First-principles data

| Compound | Method | Remark | Result |
|---|---|---|---|
| MgCl2(0001)/CuBSe2(101) stack | r2SCAN+rVV10 | - | work of separation 0.207 J/m²; shortest distance across 3.33 Å; interface dipole -0.143 eV |
| W(110) on HfSiO4(101) (zircon structure) | r2SCAN+rVV10 | this method failed a lab check: a work of adhesion's change between two substrates | work of separation 1.76 J/m²; work of adhesion (at most twice the metal's surface energy) 1.76 J/m²; contact angle 123 degrees |
| Ir(100)/Cu(100) stack, fit 2 | r2SCAN+rVV10 | - | work of separation 4.41 J/m²; shortest distance across 2.41 Å; contact potential 1.17 eV |
| ZnSe(110)/YScO3(100) stack, fit 2 | r2SCAN+rVV10 | - | work of separation 1.16 J/m²; shortest distance across 1.97 Å; interface dipole 1.12 eV |
| ZrS3(001)/Zn2PN3(100) stack | r2SCAN+rVV10 | - | work of separation 0.474 J/m²; shortest distance across 2.70 Å; interface dipole -0.528 eV |
| HfS3(001)/rhombohedral Ga2O3(01-12) stack | r2SCAN+rVV10 | - | work of separation 0.419 J/m²; shortest distance across 2.79 Å; interface dipole -0.833 eV |
| AlN(10-10)/AuI(001) stack | r2SCAN+rVV10 | - | work of separation 0.358 J/m²; shortest distance across 3.01 Å; interface dipole 0.307 eV |
| ScAlN2(010) [wurtzite (10-10)]/cubic CdS(110) stack | r2SCAN+rVV10 | - | work of separation 1.40 J/m²; shortest distance across 2.17 Å; interface dipole -1.81 eV |
| HfN(100)/Hf2S(10-10) stack | r2SCAN+rVV10 | - | work of separation 1.99 J/m²; shortest distance across 2.41 Å; contact potential -2.05 eV |
| Ag(111)/WN(0001) stack | r2SCAN+rVV10 | - | work of separation 3.70 J/m²; shortest distance across 2.91 Å; contact potential -0.769 eV |
| Ir(001)/YTaO4(010) (M′-fergusonite structure) interface | r2SCAN+rVV10 | this method failed a lab check: a work of adhesion's change between two substrates | work of separation 1.16 J/m²; work of adhesion (at most twice the metal's surface energy) 1.16 J/m²; contact angle 132 degrees |
| TaSi2(10-10)/CaF2(110) stack | r2SCAN+rVV10 | this method failed a lab check: work of separation | work of separation 1.26 J/m² |
| Fm-3m Au(111) on I41/a BaWO4(112), fit 3 | r2SCAN+rVV10 | this method failed a lab check: work of separation | work of separation 0.533 J/m² |
| Pnma YAlO3(110) on R-3m CdCl2(0001) | r2SCAN+rVV10 | - | work of separation 0.287 J/m²; shortest distance across 2.88 Å; interface dipole 0.328 eV |
| LiCl(100)/Rb2TeCl6(111) stack, fit 2 | r2SCAN+rVV10 | - | work of separation 0.226 J/m²; shortest distance across 2.86 Å; interface dipole 0.320 eV |
| hexagonal CdSe(0001)A/Bi2Te2S(0001) stack, fit 2 | r2SCAN+rVV10 | - | work of separation 0.347 J/m²; shortest distance across 3.22 Å; interface dipole 0.473 eV |
| cubic ZnS(110)/K2Se(110) stack | r2SCAN+rVV10 | - | work of separation 0.631 J/m²; shortest distance across 2.51 Å; interface dipole 2.61 eV |
| HfN(100)/YNi2(100) stack | r2SCAN+rVV10 | - | work of separation 2.60 J/m²; shortest distance across 1.90 Å; contact potential -1.74 eV |
| NiCl2(0001)/MoSe2(0001) stack | r2SCAN+rVV10 | - | work of separation 0.312 J/m²; shortest distance across 3.80 Å; interface dipole -0.0678 eV |
| KF(100)/CaTiO3(010) stack | r2SCAN+rVV10 | - | work of separation 1.62 J/m²; shortest distance across 2.11 Å; interface dipole -2.68 eV |
| Fm-3m SrF2(111) on P42/nmc HfO2(001), fit 3 | r2SCAN+rVV10 | - | work of separation 1.26 J/m²; shortest distance across 2.20 Å; interface dipole -2.07 eV |
| ZrN(100)/CuTe(001) stack | r2SCAN+rVV10 | - | work of separation 1.30 J/m²; shortest distance across 3.02 Å; contact potential -2.55 eV |
| ScNi2(111)/rhombohedral Ga2O3(0001) stack | r2SCAN+rVV10 | this method failed a lab check: work of separation | work of separation 4.08 J/m² |
| Ca3AsN(100)/Ca3PN(110) stack | r2SCAN+rVV10 | - | work of separation 2.01 J/m²; shortest distance across 2.36 Å; interface dipole -0.0432 eV |
| SrCl2(111)/WSe2(0001) stack | r2SCAN+rVV10 | - | work of separation 0.200 J/m²; shortest distance across 3.43 Å; interface dipole 0.0913 eV |
| Fm-3m BaF2(110) on Fm-3m SrS(100) | r2SCAN+rVV10 | - | work of separation 0.732 J/m²; shortest distance across 2.59 Å; interface dipole -1.60 eV |
| BeO(10-10)/Sm2O2Te(103) stack | r2SCAN+rVV10 | - | work of separation 1.54 J/m²; shortest distance across 1.66 Å; interface dipole 0.338 eV |
| NbSe2(0001)/SrPd5(0001) stack | r2SCAN+rVV10 | - | work of separation 1.92 J/m²; shortest distance across 2.48 Å; contact potential 1.90 eV |
| Au(111)/ScB12(111) stack | r2SCAN+rVV10 | - | work of separation 2.82 J/m²; shortest distance across 2.17 Å; contact potential 0.0450 eV |
| TiN(100)/Fe3Al2Si4(001) stack | r2SCAN+rVV10 | - | work of separation 2.81 J/m²; shortest distance across 1.89 Å; contact potential -1.18 eV |
| Fm-3m SrF2(110) on P4/nmm LaCuOSe(102) | r2SCAN+rVV10 | - | work of separation 0.727 J/m²; shortest distance across 2.37 Å; interface dipole -1.21 eV |
| PrOBr(001)/BiOBr(001) stack | r2SCAN+rVV10 | - | work of separation 0.328 J/m²; shortest distance across 3.72 Å; interface dipole 0.115 eV |